the rhombohedral NiS(10-11)/tetragonal NiF2(100) interface was studied in r2SCAN+rVV10, where its shortest distance across the interface equals 2.09 Å and its interface dipole barrier equals -0.36 eV.
Within r2SCAN+rVV10, the L12 VIr3(111)/rhombohedral Al2O3(01-12) interface is found to have a shortest distance across the interface of 2.00 Å and an interface dipole barrier of 1.25 eV.